Calculated properties

monoclinic ZrO2, ruthenium-on-zirconium substitution, charge -3, spin 1/2, about C1 symmetry, nucleus: Ru with 4 O at 1.98 to 2.13 Å and 2 Zr at 2.68 to 2.79 Å, part of the defect and with the most spin; PBEsol on HSE06 geometries (remark: transition-metal guests' couplings missed their lab check; this charge is never the stable one; the orbital term is left out, and may be large); ¹⁰¹Ru isotropic hyperfine constant: 15.3 MHz; ¹⁰¹Ru anisotropic hyperfine constant b (A∥ = a + 2b): 32.6 MHz
4H-SiC, ruthenium-on-silicon substitution, 4H polytype, charge +1, spin 1/2, on the hexagonal site of Si, about C1 symmetry, nucleus: Ru with 4 C at 1.95 to 1.97 Å, part of the defect and with the most spin; DD-PBE0 on HSE06 geometries (remark: transition-metal guests' couplings missed their lab check; sensitive to the k-mesh; rough, as it's sensitive to the k-mesh; the orbital term is left out, and may be large); ¹⁰¹Ru isotropic hyperfine constant: 43.1 MHz; ¹⁰¹Ru anisotropic hyperfine constant b (A∥ = a + 2b): 25.8 MHz